DFT results

## amorphous Ta2O5 with 4.7 OH per 100 Å² of surface, tetrakis(dimethylamido)hafnium adsorbed on a full inhibitor layer of butylphosphonic acid (bound by BuPO3H2 + OH* → PC4H10O3* + H2O; 4.7 per nm²), 1.27 nm² surface unit cell
rev-vdW-DF2//r²SCAN+rVV10 results
remark: not checked against measurements; one patch of a glass that a learned potential made; the slab has a lower form
E_ads of the molecule (negative = bound): -0.63 eV

## amorphous HfO2 with 6.7 OH per 100 Å² of surface, tetrakis(ethylmethylamido)hafnium adsorbed on a full inhibitor layer of acetylacetone (enol) (bound by Hacac + OH* → C5H7O2* + H2O; 3.3 per nm²), 1.19 nm² surface unit cell
r²SCAN+rVV10 results
remark: not checked against measurements; crowded by its periodic images; one patch of a glass that a learned potential made
E_ads of the molecule (negative = bound): -0.76 eV